| compound | space group | method | mean atomic volume [Å^3/atom] |
|---|---|---|---|
| tetragonal CoSi4 | I41/amd | DFT (r2SCAN) | 13.9 |
| tetragonal Nb4Ta6NaS4 | P4/mmm | DFT (r2SCAN) | 18.9 |
| rhombohedral NbNa2I6 | R-3 | r2SCAN+rVV10 | 36.5 |
| cubic Na3PoF | Pm-3m | r2SCAN+rVV10 | 21.0 |
| KSr15MgAl7Nb8O48 | R3m | DFT (r2SCAN) | 11.9 |
| tetragonal RuTa3 | P4/mmm | DFT (r2SCAN) | 16.8 |
| monoclinic CuNi7Si4 | Pm | DFT (r2SCAN) | 10.8 |
| trigonal Hf8CsN11 | P-3m1 | DFT (r2SCAN) | 19.0 |
| orthorhombic FeO4N | Pna21 | r2SCAN+U+rVV10 | 13.2 |
| hexagonal Zn4CuNdSr3Na2Si5 | P63mc | r2SCAN+rVV10 | 22.1 |
| Y3HfZn10 | Immm | DFT (r2SCAN) | 18.2 |
| trigonal MoB2S4 | P3m1 | r2SCAN+rVV10 | 15.6 |
| Bi4Cu4O4S5 | P2/m | r2SCAN+rVV10 | 17.0 |
| tetragonal PtLa2Sb2 | I-42d | r2SCAN+rVV10 | 29.8 |
| trigonal Zr3Sc2Te6 | P-3m1 | r2SCAN+rVV10 | 26.2 |
| monoclinic SnMgCuNaS4 | Pc | hybrid DFT (HSE06) | 23.4 |
| trigonal In2La5Rb2Te6 | P-3m1 | r2SCAN+rVV10 | 36.3 |
| monoclinic Nb5Ba5O14 | P2/m | DFT (r2SCAN) | 14.3 |
| orthorhombic Cu5KS3 | Cmcm | DFT (r2SCAN) | 18.0 |
| Zr10N12Te3 | P-3m1 | DFT (r2SCAN) | 15.3 |
| monoclinic GaCu3Ni | Cm | DFT (r2SCAN) | 11.7 |
| hexagonal RbPb4As3O12 | P63 | r2SCAN+rVV10 | 16.4 |
| YbNi2As2 | P4/nmm | DFT (r2SCAN) | 15.8 |
| AuGa24B7N32 | P1 | hybrid DFT (HSE06) | 10.5 |